First-principles data

Crystal	Space group	Case	Functional	Classical barrier for nonradiative hole capture in charge state +3 [eV]
BaSi4O9	P321	interstitial Si	r2SCAN with HSE06 band edges	0.18